| compound | symmetry | system | method | r2SCAN+rVV10 n-type SBH with GaN(10−10) using band edges from HSE06 [eV] | Φ_Bp at the GaN(10−10) interface (r2SCAN+rVV10, HSE06 band edges) [eV] |
|---|---|---|---|---|---|
| Mo2NbBC | Cmcm, #63 | partner: GaN(10-10), face: (0 1 0) | r2SCAN+rVV10 with HSE06's edges | 1.32 | 1.93 |
| η-Ti3N2 | - | partner: GaN(10-10), face: (0 0 1) | r2SCAN+rVV10 with HSE06's edges | 1.29 | 1.96 |